DFT results

At the r2SCAN+D4 level, the bismuth gold bromide BiAuBr6 in C2/c shows a highest pure quadrupole resonance frequency of bismuth-209 of 60.0 MHz. At the r2SCAN+D4 level, BiCl in C2/m shows a highest pure quadrupole resonance frequency of bismuth-209 of 285.8 MHz. At the r2SCAN+rVV10 level, Cs4AuBi3 intermetallic in P21 shows a highest pure quadrupole resonance frequency of bismuth-209 of 181.3 MHz. At the r2SCAN level, Bi2ClF in C2/m shows a highest pure quadrupole resonance frequency of bismuth-209 of 293.2 MHz. At the r2SCAN+rVV10 level, BiO4P in P21/m shows a highest pure quadrupole resonance frequency of bismuth-209 of 37.5 MHz. According to r2SCAN+rVV10, the sodium barium bismuth telluride Na4BaBi2Te in P4/mmm has a highest pure quadrupole resonance frequency of bismuth-209 of 172.7 MHz. At the r2SCAN+rVV10 level, the lithium strontium bismuth telluride Li4SrBi2Te in P4/mmm shows a highest pure quadrupole resonance frequency of bismuth-209 of 180.65 MHz.